hexagonal neptunium trichloride (P6_3/m, No. 176) was studied in AM05+U, where its maximum site-projected spin moment equals 4.042 Bohr magnetons.

tetragonal Fe2Pd5Ni2Si (P4/mmm, No. 123) was studied in OFR2, where its heat of formation equals -0.05 eV atom⁻¹.

Within HSE06, rhombohedral Rb3K2CuAsP (R3m, No. 160) is found to have an a-axis length of 5.815 Å, a unit cell dimension c of 26.55 Å, a volumetric mass density of 3.230 g/cm3 and a mean nearest-neighbour distance of 3.016 Å.

rhombohedral LaF2I (R-3m, No. 166) (+3% (0001) biaxial strain) was studied in r2SCAN+D3(BJ), where its strain perpendicular to the (0001) plane equals -1.511 %.

monoclinic AgAu3Ge (C2/c, No. 15) was studied in HSE06, where its calculated band-gap energy equals 0.00 eV.

Within OFR2, HfFeBC (P4/nmm) (remark: not the ground state; doubtful: it includes the strain energy of another functional's geometry) is found to have a heat of formation of -0.64 eV atom⁻¹.

Within r2SCAN+D3(BJ), Ta2W2S7Te (P3m1) is found to have an a-axis length of 3.289 Å, a unit cell dimension c of 25.06 Å, a volumetric mass density of 7.653 g/cm3 and a mean nearest-neighbour distance of 2.464 Å.

tetragonal SrMnZnSb (P4/nmm, No. 129) was studied in MACE-MPA-0 (machine-learned potential) (remark: not the ground state; doubtful: it relaxed to a cell whose proportions differ from the given one's by over 8%; without LO-TO splitting), where its top zone-centre optical mode equals 161 cm⁻¹.